- Cu₂Se [Cmcm]: DFT (r2SCAN) magnetization M 0.00 μB/atom
- Y₃Ni₂RuGa₃ [P6̄2m]: DFT (r2SCAN) volume per atom 18.1 Å³/atom
- Hf₃B₄Bi₃ [P3̄m1]: r2SCAN+rVV10 ρ_calc 11.37 g/cm³, energy relative to competing phases 110 meV per atom, crystal binding energy relative to isolated atoms 5.90 eV per atom, density of states at the Fermi level 0.36 per eV per atom
- chalcopyrite CuGaS₂: DFT (r2SCAN) ρ_calc 4.41 g/cm³, energy relative to competing phases -68 meV per atom, crystal binding energy relative to isolated atoms 3.87 eV per atom [experiment: density = 4.35 g/cm³ (chalcopyrite)]